First-principles data

FeCoNi [P3m1], uniaxial strain ∥ [0001]: -2%; DFT (LDA); calculated Eg: 0.00 eV